Within DFT (PBEsol), Cu2Pt3Ti in P2/m, #10 is found to have a volume of 13.7 Å³ per atom.